Simulation summary

At the HSE06 hybrid DFT level, the (1 0 0) face of Cu₂HgSiS₄ (space group I-42m) (t_film = 5.4 Å) shows a theoretical band gap of 1.79 eV.
According to RS-DDH+SOC, Zn₇S₄Se₃ (space group Cm) has a theoretical largest energy gap near the Fermi level of 2.751 eV and a theoretical electronic gap between occupied and empty levels of 2.751 eV.
According to r2SCAN meta-GGA, the (0 1 0) face of BeZnS₂ (space group Pmc2₁) (t_film = 18.8 Å) has a conduction band minimum below the vacuum level of 2.62 eV.
At the DFT (PBEsol) level, the (10-10) surface of CoO (space group P63mc) (4.7 Å film) (remark: not the ground state) shows a mean nearest-neighbor separation of 1.807 angstrom, a separation of the film's two opposite outermost atomic planes of 3.149 angstrom and a minimum interatomic distance of 1.786 angstrom.
At the PET-OMAD-S (machine-learned potential) level, La₂Rh₂Bi (space group P4/mbm) shows an elastic tensor component C44 of 26.95 GPa, a Voigt-Reuss-Hill Poisson ratio ν_VRH of 0.377, a speed of sound (longitudinal, polycrystalline) of 3.427 km/s, a polycrystalline shear wave velocity of 1.523 km/s and a ΘD (elastic) of 179.6 K.
According to MS-B86bl, a neutral Pd-on-Pt antisite in BaPt4Pd8 (space group C2/m) (26-atom cell) has a DOS near EF (about ±0.4 eV) of 1.201 states/eV per atom.
According to r2SCAN meta-GGA, the (110) surface of MgIr2In (space group Fm-3m) (6.7 Å film) has a DOS near EF (about ±0.2 eV) of 0.520 states/eV per atom.
According to r2SCAN meta-GGA, Lu₂Ge₂O₇ (space group C2/m) has a G_VRH of 53.00 GPa, an isotropic Young's modulus in the Voigt–Reuss–Hill (VRH) scheme of 140.8 GPa, a Voigt-Reuss-Hill Poisson ratio ν_VRH of 0.328, a speed of sound (longitudinal, polycrystalline) of 5.561 km/s, a polycrystalline shear wave velocity of 2.811 km/s and a ΘD (elastic) of 392.4 K.
According to DFT (PBEsol), a Fe substitutional on Pt (FePt) in YbPt₃ (space group Pm-3m) (1/24 substitution) (remark: doubtful: the cells may be in different spin or electronic states, so their differences needn't come from the stated change) has a DOS near EF (about ±0.4 eV) of 2.909 states/eV per atom, a spin polarization ratio near the Fermi energy of -51.26 % and a total spin magnetic moment of the cell of 9.168 μB.
At the PET-MAD-S 1.6 (machine-learned potential) level, AgSeF₅ (space group Cc) (remark: doubtful: it relaxed to a cell whose proportions differ from the given one's by over 8%) shows a bulk modulus B0 of 25 GPa.
In the lab, LaAlO3 (R-3c) shows a band gap of 5.6 eV (perovskite). At the DFT (PBEsol) level, rhombohedral perovskite LaAlO₃ shows a theoretical largest energy gap near the Fermi level of 3.940 eV and a theoretical electronic gap between occupied and empty levels of 3.940 eV.
At the DFT-LDA level, orthorhombic gersdorffite (NiAsS) (remark: doubtful: it includes the strain energy of another functional's geometry) shows a formation energy from the elements of -0.45 eV per atom.
At the HSE06 hybrid DFT level, Sr₄CrFeO₆ (space group C2/m) (remark: not the ground state; doubtful: the run may have ended in a false, metastable or unconverged electronic or spin state) shows a largest atomic spin magnetic moment of 3.460 μB.
At the MACE-MPA-0 (machine-learned potential) level, Ag₃Zn₃In (space group P6₃/m) shows a min. optical phonon freq. at Γ (imag. as negative) of 54.06 1/cm.
According to DFT (PBEsol), Mg₃Au₂In (space group Pmc2₁) (remark: without LO-TO splitting) has a highest optical phonon frequency at Γ of 270 1/cm.
At the EAM (force field) level, WPtAg (space group P4/nmm) shows a cell volume per atom of 16.4 Å3/atom.
At the vdW-DF level, the (0 1 0) face of InGa₂P₂Sb (space group Cm) (t_film = 8.2 Å) shows a conduction band minimum below the vacuum level of 3.80 eV.
At the DFT-LDA level, orthorhombic PdS2 (space group Pbca) shows a DOS near EF (about ±0.4 eV) of 0.202 states/eV per atom.
At the DFT (PBEsol) level, CuMn₂GeO₆ (space group R3) shows a theoretical band gap of 0.00 eV.
At the r2SCAN meta-GGA level, an Y substitutional on Ca (YCa) in BaCaMn₂O₅ (space group P4/mmm) (1/4 substitution) (remark: not the ground state) shows a unit-cell parameter a of 3.883 angstrom, a c lattice constant of 7.551 angstrom, a ⟨d⟩ from the doped site to its 8 NNs of 2.392 angstrom and a relative change in volume per atom of 0.840 %.
According to mBEEF, YB₆ (space group Pm-3m) has a DOS near EF (about ±0.4 eV) of 0.122 states/eV per atom.
At the HSE06 hybrid DFT level, an In substitutional on Cu (InCu) in CuBC₄N₄ (space group P-43m) (1/4 substitution) (remark: doubtful: the result may have an error that comes from the set-up or the analysis) shows a largest atomic spin magnetic moment of 0.131 μB.
At the HISS level, a neutral As interstitial in In4PAs2Sb (space group I-4) (32-atom cell) shows a theoretical largest energy gap near the Fermi level of 0.280 eV, a theoretical electronic gap between occupied and empty levels of 0.280 eV, a total spin magnetic moment of the cell of 1 μB and a largest atomic spin magnetic moment of 0.307 μB.
According to PET-MAD-S 1.6+D3(BJ) (machine-learned potential), TaTe₃ (space group P2₁/m) has a bulk modulus B0 of 36 GPa.